Simulation summary

When Nb9Mo7 in P4/mmm is calculated with r²SCAN, the shear modulus is 67 GPa and the Young's modulus is 183 GPa.